Simulation summary

Al(N(CH3)2)Cl2 fragment on the aluminum-terminated Ni2Al3(10-11) surface
functional: RPBE//rev-vdW-DF2
remark: the same calculation in rev-vdW-DF2 missed its lab check on binding energies
harmonic free energy of adsorption at 10 Pa (200 °C): -0.35 eV
harmonic free energy of adsorption at 10 Pa (300 °C): -0.07 eV
harmonic free energy of adsorption at 10 Pa (400 °C): 0.22 eV

HCl adsorbed on the Al/Ru-terminated RuAl(110) surface
functional: rev-vdW-DF2
remark: this method missed its lab check on binding energies
harmonic free energy of adsorption at 10 Pa (200 °C): 0.59 eV
harmonic free energy of adsorption at 10 Pa (300 °C): 0.78 eV
harmonic free energy of adsorption at 10 Pa (400 °C): 0.98 eV